GeSiN2O (P1), P1 ordering, 71% unlike pairs / r2SCAN+D3(BJ) (remark: doubtful: it includes the strain energy of another functional's geometry) / energy relative to the ordered Cm structure -1.585 meV atom⁻¹